Calculated properties

We ran rev-vdW-DF2 on BrClO<sub>3</sub>Si<sub>2</sub> in P1, #1 and found that its theoretical band gap is 5.01 eV.